Calculated properties

compound, case, functional, remark, segregation energy relative to the most stable bulk Mo site (negative = bound) [eV]
interstitial C at a Σ17 61.9° (1 5̄ 5)/(7̄ 1̄ 1) asymmetric GB in bcc Mo, "site ranked 3 of 64 from the most stable by a learned potential, 0.71 solute atoms per nm²", RPBE, not checked against measurements, -1.61